compound & symmetry & system & functional & remark & E_vac − E_VBM [eV] & lab value \\
\hline
hafnia & P42/nmc, no. 137 & (100) surface, 8.8 Å thick film & MS2 & - & 5.2 & - \\
AsP & C2 & sheet, 2 layers & PBE+rVV10L & - & 4.4 & - \\
magnesium silicon nitride & - & (110) surface slab, ~10 Å thick, indexed on the ordered crystal's axes, outermost Mg replaced by Hg & HSE06@PBE & - & 6.5 & - \\
wurtzite AlAs & P63mc & (10-10) surface, 14.0 Å film & DFT (PBE) & - & 5.3 & AlAs (F-43m): ionisation energy 6 eV \\
ordered Si0.5Sn0.5 & P-6m2, no. 187 & (0001) surface, H-capped slab of thickness 20.9 Å & DFT (PBEsol) & - & 4.3 & - \\
InGaNAs & - & (11-20) surface slab, ~7 Å thick, indexed on the ordered crystal's axes, outermost As replaced by Sb & DFT (PBE) & - & 4.4 & - \\
alpha-stannous oxide & P4/nmm, no. 129 & freestanding sheet, 2-layer slab & rev-vdW-DF2 & - & 4.8 & SnO (P4/nmm): ionisation energy 4.65 eV (film, p-type, measured in air, photoelectron spectroscopy in air) \\
HgSiN2 & P3m1, no. 156 & (11-20) surface, 9.4 Å thick film & r2SCAN meta-GGA & doubtful: the cells may differ in a second way, such as a distortion that only some of them made, so their differences needn't come from the stated change & 5.5 & - \\
monoclinic zirconium dioxide & - & (010) surface, 10.4 Å thick film & HSE06@PBE & - & 4.8 & - \\
Pb3SeTe2 & P-3m1 & (10-10) surface, 15.5 Å film & DFT (PBEsol) & - & 4.6 & - \\
germanium monosulfide & - & freestanding sheet & revPBE & - & 5.1 & - \\
LuCuS2 (lutetium copper sulfide) & P3m1, no. 156 & (11-20) surface, 7.6 Å thick film & DFT (PBE) & - & 4.5 & - \\
zirconium diselenide & - & freestanding sheet & HSE06@PBE & - & 5.9 & - \\
PbWS4 (lead tungsten sulfide) & I41/a, no. 88 & (001) surface, 11.6 Å thick film & DFT-LDA & - & 6.1 & - \\
In3Ga3S3Te2Se & - & sheet & DFT-LDA & doubtful & 5.6 & - \\
FeOCl-type hafnium nitride chloride & - & freestanding sheet, 1-layer-thick film & PBE+D3(BJ) & - & 6.2 & - \\